Simulation summary

formula  space group  case  theory  remark  result  measured
magnesium yttrium copper silicide (Mg$_{3}$Y$_{3}$CuSi$_{2}$)  P$\bar{6}$2m  Cu$_{Y}^{0}$, 27-atom cell  r²SCAN  -  N(E) within ~0.4 eV of E$_{F}$ 0.315 states/eV per atom  -
Si (silicon)  C2/m  (100) surface, 12.0 Å film, hydrogen-capped  r²SCAN  -  surface energy γ relative to the bulk crystal and gas-phase H$_{2}$ 0.059 J/m^2  -
yttrium gallium silicide (Y$_{2}$GaSi$_{2}$)  P4/mbm  -  LDA  -  N(E) within ~0.4 eV of E$_{F}$ 0.376 states/eV per atom  -
intermetallic SrAg$_{5}$In  -  (100) surface slab, about 7 Å thick, with Au for the outermost Ag  LDA  -  electron work function 4.6 eV  -
hafnium titanium selenide (Hf$_{3}$TiSe$_{8}$)  P2/m  As$_{Se}$ (site 3 of 4), 12.5% As  HSEsol  -  N(E) within ~0.4 eV of E$_{F}$ 0.180 states/eV per atom  -
Ga$_{4}$AsSb$_{3}$  P$\bar{4}$m2  -  B3PW91  -  calculated widest gap in the density of states around E$_{F}$ 0.891 eV; calculated E$_{LUMO}$ − E$_{HOMO}$ 0.891 eV  GaAs0.25Sb0.75 (alloy, F-43m): band gap = 0.68 eV (polycrystal, 300 K, optical)
magnesium mercury zinc sulfide (MgHg$_{2}$ZnS$_{4}$)  R3m  (11$\bar{2}$0) surface, 6.0 Å film  r²SCAN  -  ionization energy 6.1 eV  -
In4Ga4Se5Te3  Pm  neutral Ga-on-In antisite (site 1 of 4), 32-atom cell, from the pure elements  LDA  doubtful: it includes the strain energy of another functional's geometry  defect formation enthalpy ΔH$_{f}$ 0.0 eV  -